| Compound | Symmetry | Functional | Result |
|---|---|---|---|
| Sc2RhO5 | C2/m | r2SCAN | cell volume per atom 11.5 Å³ per atom |
| MgC2 | P42/mnm | r2SCAN+rVV10 | shear modulus 29 GPa; tensile modulus 79 GPa |
| CdFe₂HfO₆ | No. 57 | r2SCAN+U | site magnetic moment (max.) 3.92 Bohr magnetons; saturation magnetisation μ_0M_s 0.00 T; energy advantage of parallel spin alignment over the best alternative arrangement -190.4 meV per magnetic atom |
| TaNbO₅ | No. 26 | r2SCAN+rVV10 | crystallographic density Dx 6.85 g/cm^3; energy relative to competing phases 33 meV atom⁻¹; atomisation energy per atom 7.16 eV atom⁻¹ |